Computed values

When interstitial H in amorphous In-Sb-O with an In/Sb atomic ratio of 5/1 is calculated with HSE06 (remark: a learned potential made the glass; not checked against measurements; the RPA puts such levels lower in energy), the standard deviation over sites of the (+1/-1) transition level (only hydride configurations counted for charge -1) is 0.10 eV.